Computed values

Task: estimate the r²SCAN+rVV10 result for Co2Si-type Ni₂Ge(101)/orthorhombic Ti₆Ge₅(011).
Answer: work of separation 4.01 J/m², shortest distance across 2.26 Å and contact potential 0.97 eV